[DFT-PBEsol] Ti2PtNiSi2 (space group No. 31): electronic density of states near the Fermi level (within about 0.4 eV) = 0.477 states/eV per atom
[WC] PdAu2 (space group No. 139) (remark: doubtful): electronic density of states near the Fermi level (within about 0.2 eV) = 0.393 states/eV per atom
[PET-OMat-S (machine-learned potential)] (11-20) PdInSn2 surface (space group No. 164), film 4.5 angstroms in thickness: surface energy γ = 0.51 J/m²
[HSE03] YScN2 (space group P4/mmm), (110) surface, 11.7 Å film: E_vac − E_CBM = 2.82 eV
[PBE+rVV10L] α-bismuth selenide, two-dimensional crystal, 1 layer thick: E_vac − E_CBM = 5.03 eV
[MACE-MPA-0+D3(BJ) (machine-learned potential)] Mg3In2SiO8 (space group No. 1), neutral vacancy on the O sublattice (site 6 of 8), 28-atom supercell, referenced to the pure elements: defect formation energy = 5.44 eV
[PBE+D3(BJ)] InS (space group C2/m): average spacing between neighboring layers = 3.960 Å
[DFT-r2SCAN] Zr4Ni2N (space group No. 227), Sn-on-Zr substitution (6-fold site), site fraction 1/16: lattice parameter a = 12.16 Å, average distance from the dopant site to its 6 nearest neighbors = 2.692 Å, relative change in mean atomic volume = -0.578 %
[DFT-PBE] Li4AgCuSb2 (space group R3m), (11-20) surface, 4.6 Å film: ionization energy = 3.24 eV
[HSE06@PBE] HfSn3S8 (space group No. 166), neutral vacancy on the Sn sublattice, simulation box of 24 atoms: computed largest eigenvalue gap in the neighborhood of the Fermi level = 1.700 eV, computed HOMO-LUMO energy gap ΔEHL = 1.700 eV
[DFT-r2SCAN] tetragonal WSi2 (space group I4/mmm), (001) surface, 15.7 Å film: electron work function = 4.61 eV [experiment: WSi2 (I4/mmm): work function = 4.62 eV]
[DFT-r2SCAN] ScP (scandium phosphide) (space group No. 194), (11-20) facet, film 7.4 angstroms in thickness (remark: doubtful: it includes the strain energy of another functional's geometry): surface energy γ = 1.47 J/m²
[DFT-PBEsol] AuS (gold monosulfide) (space group No. 186), (10-10) facet, film 6.6 angstroms in thickness: surface energy γ = 0.24 J/m²
[DFT-PBE] (001) ZrTi2N3 surface (space group No. 71), film 9.3 angstroms in thickness: electronic density of states near the Fermi level (within about 0.2 eV) = 0.372 states/eV per atom
[DFT-PBEsol] TiC, (001) film, about 13 Å thick: lattice parameter a = 3.039 Å, avg. NN distance rNN = 2.108 Å, distance between the outermost atomic planes = 10.80 Å
[DFT-PBEsol] TaWMo (space group No. 42): electronic density of states near the Fermi level (within about 0.2 eV) = 0.471 states/eV per atom, mean magnitude of the group velocity on the Fermi surface = 7.754 10⁵ m/s